crystal, case, theory, remark, highest occupied level of the slab's upper half (relative to vacuum) [eV], lowest unoccupied level of the slab's upper half (relative to vacuum) [eV]
"a rearranged form of bare monoclinic ZrO2(001), after replacing 0.9 O per nm² by 2 F each", 1.07 nm² cell, HSE06//r²SCAN+rVV10, "a rebuilt layer, which a real surface needn't reach", -8.58, -2.98